scalar-relativistic r²SCAN predicts that an isolated neutral Ga–Ag atom pair (lowest-energy state found, classical scattering from the repulsive branch, as a function of c.m. collision energy) (remark: not checked against measurements) has a σ_MT(E = 100 eV) of 4.39 Å², a σ_MT(E = 300 eV) of 2.82 Å², a σ_MT(E = 1000 eV) of 1.52 Å² and a σ_MT(E = 3000 eV) of 0.813 Å².
scalar-relativistic ωB97M-V gives an isolated pair of neutral Co and Nb atoms (lowest electronic state found, classical scattering by the repulsive part of the potential, by centre-of-mass energy) (remark: not checked against measurements) a σ_MT(E = 100 eV) of 3.57 Å², a σ_MT(E = 300 eV) of 2.33 Å², a σ_MT(E = 1000 eV) of 1.35 Å² and a σ_MT(E = 3000 eV) of 0.718 Å².
scalar-relativistic CCSD(T) gives an isolated neutral Tc–Hg atom pair (lowest-energy state found, classical scattering from the repulsive branch, as a function of c.m. collision energy) (remark: not checked against measurements) a σ_MT(E = 100 eV) of 5.51 Å².
scalar-relativistic Hartree-Fock predicts that an isolated pair of neutral P atoms (lowest electronic state found, classical scattering by the repulsive part of the potential, by centre-of-mass energy) (remark: not checked against measurements) has a σ_MT(E = 100 eV) of 3.07 Å², a σ_MT(E = 300 eV) of 1.62 Å², a σ_MT(E = 1000 eV) of 0.731 Å² and a σ_MT(E = 3000 eV) of 0.299 Å².
scalar-relativistic MP2 gives an isolated pair of neutral Cr and Cu atoms (lowest electronic state found, classical scattering by the repulsive part of the potential, by centre-of-mass energy) (remark: not checked against measurements; less sure, as one determinant describes the pair poorly) a σ_MT(E = 100 eV) of 3.23 Å², a σ_MT(E = 300 eV) of 1.97 Å², a σ_MT(E = 1000 eV) of 1.05 Å² and a σ_MT(E = 3000 eV) of 0.552 Å².
scalar-relativistic ωB97M-V predicts that an isolated neutral Ca–Os atom pair (lowest-energy state found, classical scattering from the repulsive branch, as a function of c.m. collision energy) (remark: not checked against measurements) has a σ_MT(E = 100 eV) of 4.08 Å², a σ_MT(E = 300 eV) of 2.63 Å², a σ_MT(E = 1000 eV) of 1.48 Å² and a σ_MT(E = 3000 eV) of 0.781 Å².
scalar-relativistic r²SCAN predicts that an isolated neutral Pd–Lu atom pair (lowest-energy state found, classical scattering from the repulsive branch, as a function of c.m. collision energy) (remark: not checked against measurements) has a σ_MT(E = 100 eV) of 4.77 Å², a σ_MT(E = 300 eV) of 3.20 Å², a σ_MT(E = 1000 eV) of 1.91 Å² and a σ_MT(E = 3000 eV) of 1.08 Å².
scalar-relativistic PBE0 predicts that an isolated neutral Zn–Rh atom pair (lowest-energy state found, classical scattering from the repulsive branch, as a function of c.m. collision energy) (remark: not checked against measurements) has a σ_MT(E = 100 eV) of 4.16 Å², a σ_MT(E = 300 eV) of 2.61 Å², a σ_MT(E = 1000 eV) of 1.43 Å² and a σ_MT(E = 3000 eV) of 0.785 Å².